Simulation summary

According to HSE06, an O vacancy with added Cl near the interface of SiO2 on Si0.75Ge0.25(001) strained to Si (0.3 Å into the Si0.75Ge0.25 from interface 1) (remark: one site in one model; a metastable level; this method missed its lab check) has an Et − Ev (0/-1), Si₀.₇₅Ge₀.₂₅ of 0.78 eV.